First-principles data

TASK predicts that N-vacancy defect near the interface between Al₂O₃ and Al₀.₂₅Ga₀.₇₅N(0001) (6.1 Å into the Al₀.₂₅Ga₀.₇₅N from interface 2 (N-face (0001̄) Al₀.₂₅Ga₀.₇₅N against Al₂O₃), site bonded to 1 Al + 3 Ga) (remark: one site in one model; the same calculation in HSE06 missed its lab check) has a transition level above valence band of Al0.25Ga0.75N (+3/+1) of 0.13 eV, a transition level above valence band of Al0.25Ga0.75N (+1/0) of 2.85 eV and a transition level above valence band of Al0.25Ga0.75N (0/-1) of 3.08 eV.
HISS predicts that N3≡Ga• + NH₂ near the polar-face Si₃N₄/Al₀.₂₅Ga₀.₇₅N interface (in Al₀.₂₅Ga₀.₇₅N, 0.6 Å from the metal-polar Al₀.₂₅Ga₀.₇₅N(0001)/Si₃N₄ interface (no. 1)) (remark: one site in one model; a metastable level in HSE06; the glass itself may hold the carrier; a lower structure may be missing; the passivant also bonds to other atoms; the carrier is trapped on other atoms nearby; its depth differs with its charge; the same calculation in HSE06 missed its lab check) has a transition level above valence band of Al0.25Ga0.75N (+1/0) of 0.84 eV.
HSE06 gives near-interface V_O, SiO₂ on the polar faces of Al₀.₂₅Ga₀.₇₅N (1.4 Å into amorphous SiO₂ from interface 1 (metal-polar Al₀.₂₅Ga₀.₇₅N(0001)/SiO₂), site bonded to 1 Ga and 2 Si) (remark: one site in one model; a metastable level; includes a wider rearrangement of the stack; the carrier is trapped on other atoms nearby; not converged with the cell's size; this method missed its lab check) a transition level above valence band of Al0.25Ga0.75N (+2/+1) of 2.84 eV, a transition level below conduction band of Al0.25Ga0.75N (+2/+1) of 0.88 eV, a transition level above valence band of amorphous SiO2 (+2/+1) of 3.84 eV, a transition level below conduction band of amorphous SiO2 (+2/+1) of 3.63 eV, a transition level above valence band of Al0.25Ga0.75N (+1/0) of 2.81 eV and a transition level below conduction band of Al0.25Ga0.75N (+1/0) of 0.91 eV.